DFT results

| Formula | Space group | Case | Method | Remark | Result | measured |
|---|---|---|---|---|---|---|
| Ti3Ru8Al | R3m | - | DFT-PBEsol | - | D_calc 9.135 g/cc; average distance from each atom to its closest neighbor 2.638 Å; lattice parameter a 5.013 Å; cell length c 24.54 Å; average nearest-neighbor distance at the 16-coordinate Ti site 2.972 Å | - |
| InGaNSb | R3m | - | r2SCAN+D3(BJ) | doubtful | avg. Fermi velocity vF 5.488 10⁵ m/s | - |
| SrFeO2 | P4/mmm | spins ferromagnetic | DFT-r2SCAN | - | calculated band gap Eg 0.00 eV | - |
| Hg2SeTe | P4/mmm | - | DFT-PBEsol | - | atomic volume 25.1 A^3/atom | - |
| As2Se3 | - | sheet | DFT-PBE | - | electron affinity χ 3.77 eV | - |
| zirconium(IV) silicate | Ima2 | P = 3 GPa | DFT-r2SCAN | - | lattice parameter a 5.578 Å; unit cell dimension b 10.38 Å; cell length c 7.773 Å; D_calc 2.706 g/cc; average distance from each atom to its closest neighbor 1.719 Å; average nearest-neighbor distance at the 4-coordinate Zr site 1.939 Å | ZrSiO4 (zircon, I41/amd) at ambient pressure: density = 4.7 g/cm³ (298 K) |
| CaAu2Si2 | I4/mmm | P = 6 GPa | DFT-PBE | - | DOS near EF (about ±0.2 eV) 0.263 states/eV per atom | - |
| CoCuSn8 | C222 | - | DFT-PBEsol | - | ΔEf -0.07 eV/atom | - |
| AuAgO8Br2 | R3m | at 3 GPa | PBE+D3(BJ) | - | electron effective mass m* 0.43 m_0 | - |
| Ru2PtNi | P3m1 | - | DFT-PBE | - | minimum optical phonon frequency ω_min at the Γ point (imaginary modes negative) 70.63 cm-1 | - |
| MnCoB2 | Amm2 | - | PET-OMat-S (machine-learned potential) | - | VRH shear modulus G 130.0 GPa; Young's modulus (Voigt–Reuss–Hill average) 331.6 GPa; VRH Poisson's ratio 0.276; polycrystalline longitudinal sound velocity 7.731 km s⁻¹; vt (polycrystal) 4.302 km s⁻¹; Debye characteristic temperature from elastic data 712.9 K | - |
| Mo2SeS3 | - | 2D slab, uniaxial strain of -2.4% parallel to the shortest primitive vector | DFT-PBE | doubtful | ionization energy 5.51 eV | - |
| HfZrNbN3 | P3m1 | - | r2SCAN+SOC | - | DOS near EF (about ±0.4 eV) 0.366 states/eV per atom | - |
| GaAl3Se6 | Cm | - | SevenNet-0 (machine-learned potential) | - | atomic volume 22.9 A^3/atom | - |
| NbWTe4 | P-6m2 | - | rVV10 | - | lattice parameter a 3.665 Å; cell length c 14.12 Å; D_calc 7.960 g/cc; average distance from each atom to its closest neighbor 2.804 Å | - |
| PbGe4 | I-4m2 | - | DFT (LDA) | doubtful: it includes the strain energy of another functional's geometry | ΔEf 0.17 eV/atom | - |